Simulation summary

reaction cod* → cyclo[CH2CH2CHCHCH2CHCHCH]* + H* on Al/Ir-terminated IrAl(110), cod: 1,5-cyclooctadiene by rev-vdW-DF2 (remark: not checked against measurements) → energy change of the surface reaction, each species adsorbed on its own -0.01 eV
Rh (metallic rhodium) [Fm-3m], vacancy-mediated Li diffusion, occupying the Rh lattice site, associated with a missing Rh atom by PBEsol on r2SCAN geometries (remark: the same calculation in r2SCAN missed its lab check on differences between solutes) → activation energy of diffusion with equilibrium vacancies 3.94 eV, Q at fixed vacancy concentration 1.77 eV
bare Ir(111) surface, surface Ir atom (bonded to 9 Ir, and to Cl of the adsorbate; level with the adsorbate-free surface's top heavy atom; one of 4 alike) beside reacted WOCl4 (split into Cl3OW (on Ir) and Cl (on Ir)), areal coverage of 0.98 per square nanometer by RPBE ΔSCF on r2SCAN+rVV10 geometries (remark: its lab check passed, but had no case like this; other products may be lower) → E<sub>B</sub>(Ir 4f7/2) (E<sub>F</sub> = 0, calibrated to one experimental line) 60.48 eV, Ir 4f7/2 CLS relative to the substrate component -0.33 eV
wurtzite Zn<sub>0.67</sub>Mg<sub>0.33</sub>O containing 16.7 at.% beryllium relative to total cations, unstressed, disorder represented by a single Zn<sub>24</sub>Mg<sub>16</sub>Be<sub>8</sub>O<sub>48</sub> quasirandom cell by PBEsol (remark: not checked against measurements) → open-circuit longitudinal sound velocity along the c axis 7.12 km s⁻¹
SiH<sub>3</sub>SiHSiH<sub>3</sub> adsorbed on the silicon-terminated (112) face of tetragonal MoSi<sub>2</sub> already carrying 16.9 silicon adatoms per square nanometer, supercell area of 1.24 nm² by optB88-vdW//rev-vdW-DF2 (remark: the same calculation in rev-vdW-DF2 missed its lab check on clean surfaces; the surface itself rearranges; the layer rearranges into a lower form than its reference; the layer has a lower arrangement that the search missed) → reaction energy of formation from gaseous SiH<sub>4</sub> and gaseous H<sub>2</sub> -1.17 eV, shift in adsorption energy vs. the clean surface (positive if weaker) -0.06 eV
F on O's site in amorphous In-Ga oxide (In:Ga = 1:5), at an O site originally bonded to Ga at 1.89 Å, Ga at 1.93 Å, Ga at 2.06 Å, Ga at 2.28 Å by HSE06 (remark: a learned potential made the glass; not checked against measurements; one site in one model; includes a lasting rearrangement of the glass) → energy of reaction of ½F<sub>2</sub> with the oxygen vacancy of charge 0 to give a filled site of charge +1 (Fermi level at the bottom of the conduction band, negative if energetically favourable) -4.75 eV, energy of reaction of ½F<sub>2</sub> with the oxygen vacancy of charge +2 to give a filled site of charge +1 (Fermi level at the bottom of the conduction band, negative if energetically favourable) -4.46 eV
CO adsorption on Si(100)-2×1 with a single F on each atom of every dimer, non-dissociative adsorption, θ = 0.85 nm⁻² by ωB97M-V//r2SCAN+rVV10 (remark: not checked against measurements; at best metastable, as a reacted form is lower in r2SCAN+rVV10) → adsorbate binding energy E<sub>b</sub> (more negative = stronger binding) -0.27 eV
gas-phase reaction MoOF4 + Si(OOH)(OSiH3)3 → Mo(OOSi(OSiH3)3)(OH)F4, second reactant: a molecular model of a hydroperoxide; surface modeled: silica by transition-state theory with Eckart tunneling on PW6B95-D3(BJ)//ωB97X-D3(BJ) (remark: not checked against measurements; another of the model's groups binds in the highest saddle, which may lie too low) → log10 rate constant (cm3 molecule-1 s-1, 100 °C, high-P limit) -26.8, log10 rate constant (cm3 molecule-1 s-1, 200 °C, high-P limit) -24.8, log10 rate constant (cm3 molecule-1 s-1, 300 °C, high-P limit) -23.4, log10 rate constant (cm3 molecule-1 s-1, 400 °C, high-P limit) -22.4
alpha-quartz SiO2 [P3221], Cd on Si's site, in its lowest form at each charge by HSE06 (remark: a doubtful state; depends on the cell's size; not checked against measurements) → formation energy change ΔE<sub>form</sub> of the defect in charge state 0 for a -1.5% hydrostatic change in cell volume -20 meV, formation energy change ΔE<sub>form</sub> of the defect in charge state 0 for a +1.5% hydrostatic change in cell volume 39 meV, formation energy at -2% (001) biaxial strain relative to the unstrained crystal, q = 0 -135 meV, formation enthalpy change of the defect in charge state 0 with uniaxial loading along [100] to -1% strain, preferred orientation -185 meV, formation enthalpy change of the defect in charge state 0 with uniaxial loading along [100] to +1% strain, preferred orientation -86 meV
gas-phase dissociative ionization e⁻ + Ta(NEt)I3 → TaI3 + NEt⁺ (rearranged) + 2 e⁻ by ωB97M-V//ωB97X-D3(BJ) (remark: not checked against measurements; a ground state's spin is unsure) → thermochemical threshold at 0 K 13.04 eV
RhSi (rhodium silicide) [Pnma] by r²SCAN → bulk modulus from uniform scaling of the cell at fixed fractional coordinates 228 GPa
carbon substituted for silicon at the coherent interface between C54-phase TiSi<sub>2</sub>(001) and oxygen-terminated alpha-quartz SiO<sub>2</sub>(0001), 1 solute atom/0.59 nm², supercell matching 1:1 surface cells, rotation θ = 0.1°, ε(SiO<sub>2</sub>) = -2.9%, -3.4%, with a < b < c by r²SCAN (remark: this method missed its lab check; an idealized interface, with no sites tried inside the SiO2; the host has moments that may be an artifact; the conductor would break within itself first; the fracture surfaces are metastable; the bare oxygen-rich face may have a lower form) → Δ(2γ_int) per solute atom in the Rice-Wang model, solute on the TiSi<sub>2</sub> fracture surface (negative = embrittling) -0.16 eV, change in work of separation per unit area, solute on the TiSi<sub>2</sub> fracture surface -0.04 J m-2